| Compound | Symmetry | System | Theory | Remark | Result |
|---|---|---|---|---|---|
| antipolar orthorhombic Hf0.5Zr0.5O2 (Pbca) with 6.25% of the cations replaced by Y and 3.12% of the anions by F | - | unstressed, disorder represented by a single Hf15Zr15Y2O62F2 quasirandom cell | r2SCAN+rVV10 | - | mean atomic charge of Y from Bader analysis 2.26 e; mean atomic charge of Hf from Bader analysis 2.73 e; mean atomic charge of Zr from Bader analysis 2.69 e; mean atomic charge of O from Bader analysis -1.36 e; mean atomic charge of F from Bader analysis -0.82 e |
| 2H-WSe2 | P63/mmc | vacancy of W, 2H polytype, at the measured lattice, charge 0, atom: W with 6 Se at 2.44 to 2.56 Å, 3.3 Å from the defect | PBEsol ΔSCF on r2SCAN geometries | such values missed their lab check, which had only other elements; the ground state's spin is unsure; less sure, as charge may have moved towards the hole | change in tungsten 4f binding energy from its perfect-crystal value 0.10 eV |
| CH3C(C)OH(a) → CH3C(C)O(a) + H(a) on the (110) face of CsCl-prototype RuSi terminated by both Ru and Si | - | - | rev-vdW-DF2 | not checked against measurements | reaction energy relative to isolated adsorbed species, without coadsorbate interactions -0.02 eV |
| CH3CHCH3_ads → CH3CCH3_ads + H_ads on aluminum-terminated Al3Ti(110) | - | - | rev-vdW-DF2 | - | breaking C-H bond distance at the TS 1.89 Å; imaginary frequency of the transition state (magnitude, rigid slab) 581 cm-1; net QTAIM charge on the adsorbate in the transition state -1.61 e; ΔZPE‡ (forward) -0.20 eV |
| Mo(NH3)I* rearrangement to Mo(NH2)(HI)* over Mo/N-terminated β-Mo2N(001) | - | - | rev-vdW-DF2 | this method puts whole depositions too far uphill | reaction energy relative to isolated adsorbed species, without coadsorbate interactions 1.40 eV |
| the gas-phase dissociation MoCl(OEt) → MoCl + OEt | - | - | PBE0-D3(BJ)//ωB97X-D3(BJ) | not checked against measurements; a structure keeps a stray imaginary mode | D_0 3.41 eV |
| non-crystalline TiO2 with 4.1 surface OH groups per square nanometer | - | reaction HfCl4 → HfCl4* (between the inhibitors) at a full inhibitor layer of trimethoxy(propyl)silane (bound by Si(nPr)(OMe)3 + H* → SiC5H13O2* + CH4O; 2.0 per nm²), 1.46 nm² surface unit cell | optB88-vdW//r2SCAN+rVV10 | not checked against measurements; one patch of a glass that a learned potential made; the top may be a constrained point on the way into the layer | E_TS − E(separated reactants) -0.59 eV; reaction barrier from the adsorbed state 0.86 eV |
| Cl_O defect in melt-quenched amorphous InGaZnO4 (quench rate: 270 K/ps) | - | at the oxygen site bound to gallium at 1.90 and 2.04 Å and to indium at 2.12 and 2.30 Å prior to defect formation | HSE06 (relaxed in HSE06) | a learned potential made the glass; not checked against measurements; one site in one model; includes a lasting rearrangement of the glass | transition level ε(-1/+1) measured down from the CBM -0.74 eV |
| CH3N(C)CH2CNCH adsorbed on Co(0001) | - | - | rev-vdW-DF2 | - | Bader charge on the adsorbate (net) -1.04 e; work function change upon adsorption at one adsorbate per 0.85 nm² -1.12 eV; maximum harmonic vibrational wavenumber of the adsorbate 3033 cm-1 |
| atomic C on the Al-terminated θ-CuAl2(001) surface | - | C areal density 1.4 nm⁻², minimum-energy site | r2SCAN+rVV10 on rescaled rev-vdW-DF2 geometries | the same calculation in rev-vdW-DF2 missed its lab check on pure metals | E_ad for CH4(g) → C(ad) + 2 H2(g) (E_ad < 0 exothermic) 2.19 eV |
| loss of Cl⁻ from GaCl(NH3) on gas-phase electron attachment to leave neutral Ga(NH3) | - | - | B2GP-PLYP-D3(BJ)//ωB97X-D3(BJ) | not checked against measurements | 0 K thermochemical threshold energy 1.27 eV |
| the reaction SiH4* → SiH3* + H* on Mo(110) precovered with 8.9 Cl per nm² | - | 1.12 nm² cell | r2SCAN+rVV10//rev-vdW-DF2 | not checked against measurements; an adsorbed state may be short-lived; it may split as it lands; the layer rearranges into a higher form than its reference, and a lower one may exist | reaction energy relative to isolated adsorbed species, without coadsorbate interactions -0.14 eV |
| amorphous In-Zn oxide (In:Zn = 1:3) | - | O atom (bonded to 2 In and 1 Zn; 3.10 Å from the defect) at an O vacancy (charge +2; the missing O was bonded to 4 Zn; nearest metals Zn at 2.4 Å, Zn at 2.5 Å, Zn at 2.6 Å, Zn at 2.6 Å and Zn at 3.3 Å) | DFT (r2SCAN) | not checked against measurements; a learned potential made the glass; includes a lasting rearrangement of the glass; without the cell's charged background, about 0.2 eV higher per unit of positive charge; with the core hole its sign may differ | O 1s binding energy shift in the initial-state approximation, relative to the O mean in the pristine film 0.34 eV; initial-state contribution to the O 1s binding energy shift, referenced to the same atom with no defect present 0.64 eV |
| non-crystalline Al2O3 with 7.2 surface OH groups per square nanometer | - | reaction C4H12NSi* + H2O → C4H13NOSi + H* at a full inhibitor layer of bis(dimethylamino)dimethylsilane (bound by SiMe2(NMe2)2 + H* → SiC4H12N* + C2H7N; 1.8 per nm²), 1.11 nm² surface unit cell | optB88-vdW//r2SCAN+rVV10 | r2SCAN+rVV10 missed its lab check on layers' densities and losses; one patch of a glass that a learned potential made; the slab has a lower form | energy of the adsorbed products relative to the separated reactants 0.42 eV; ΔE_rxn (separated reactants → separated products) 1.34 eV; overall energy change from isolated reactants to isolated products (with annealing of the surface) 1.17 eV; by-product desorption energy 0.92 eV |
| non-crystalline HfO2 with 6.7 surface OH groups per square nanometer | - | tetrakis(dimethylamido)hafnium adsorbed on a full inhibitor layer of trimethoxy(propyl)silane (bound by Si(nPr)(OMe)3 + H* → SiC5H13O2* + CH4O; 2.5 per nm²), 1.19 nm² surface unit cell | transition-state theory on optB88-vdW//r2SCAN+rVV10 | not checked against measurements; one patch of a glass that a learned potential made; with estimated vibrations | log10[k_des,mol (s⁻¹)] at 150 °C 9.5; log10[k_des,mol (s⁻¹)] at 250 °C 11.4; log10[k_des,mol (s⁻¹)] at 350 °C 12.6 |
| TiN(001)/m-HfO2(010)/TiN(001) stack with 7.5 extra O atoms per nm² | - | O atom (bonded to 2 Ti at 1.93 to 2.14 Å and 2 Hf at 2.13 to 2.46 Å; 4.6 Å from the defect's centre; 1.9 Å into the monoclinic HfO2(010) from the electrode's outer plane) at an O vacancy (2.1 Å into the monoclinic HfO2(010) from the electrode's outer plane) in a stack | LAK ΔSCF on r2SCAN geometries | atoms' shifts narrowly missed their lab check; one small model of the interface; includes a wider rearrangement of the stack; the shift's zero is unsure by a few tenths of an eV | O 1s XPS chemical shift relative to the average binding energy 3–5.5 Å from the metal electrode in defect-free monoclinic HfO2(010) -0.32 eV |